Within DFT (PBEsol), a substitutional Gd impurity at the Si site in 4H-silicon carbide (-1 charged defect on a quasi-cubic Si site of the 4H lattice) (remark: from a small supercell, whose images affect the defect strongly) is found to have a Gd-C bond length (3 nearest C atoms) of 2.21 Å, a harmonic gadolinium–carbon stretch constant for the 3 closest carbon atoms of 13.0 eV/Å², a distance between Gd and its 4th closest C neighbour of 2.25 Å and a Gd–C stretching force constant for the 4th nearest C atom of 11.2 eV/Å².
gaseous SnF(OH)2 (name: fluorodihydroxotin) was studied in PBE0-D3(BJ)//ωB97X-D3(BJ) (remark: not checked against measurements), where its VIE equals 9.63 eV, its ionization energy (adiabatic) equals 8.70 eV, its vertical EA equals 2.47 eV, its adiabatic electron affinity EA_ad equals 3.20 eV and its VDE of the anion equals 3.76 eV.